Computed values

CsRbGeCl4 (I4mm); HLE17; electron effective mass m* 0.35 m_0
monoclinic BaMg3SnN4 (Cm); PBEsol; electron effective mass m* 0.21 m_0